Calculated properties

Compound, observed, Method, Remark, Largest spin moment on one atom [μB]
cubic LaFeO3, LaFeO3 (Pnma): ordered moment = 4.6 μB (for Fe), WC, doubtful, 2.674